First-principles data

With r²SCAN+rVV10, we obtain for a free-standing (010) film of 6 cation layers cut from polar orthorhombic (Pca21) ZrO2 (polar axis c, 1×2 cell, bare) (remark: not checked against measurements; the k-mesh can miss a band edge) an EEA from the bulk CB edge on the high-vacuum-level side of the film of 3.96 eV and an electron affinity χ of the lower-E_vac face, referenced to the bulk conduction band minimum of 3.26 eV.
Calculations on an antipolar o-HfO2 (100) film (Pbca, freestanding, 6 cation layers thick) (clean (2×1) slab, indexed to a 10.0 Å × 5.2 Å × 5.0 Å cell) with HSE06 on r²SCAN+rVV10 geometries (remark: not checked against measurements; the k-mesh can miss a band edge) yield an Eea relative to the bulk conduction-band edge (mean of both sides) of 3.39 eV.
Calculations on an unsupported (111) nanosheet comprising 5 cationic layers of orthorhombic Pca21-Hf0.5Zr0.5O2 (3 H2O adsorbed for every 45 Å² of each face, alternately stacked Hf and Zr planes, polar direction parallel to c) with r²SCAN+rVV10 (remark: not checked against measurements; sensitive to the arrangement of H; the k-mesh can miss a band edge) yield an electron affinity χ of the positively poled surface, referenced to the bulk conduction band minimum of 1.12 eV and a depth of the bulk conduction band minimum below the vacuum level of the negative polar face of 2.92 eV.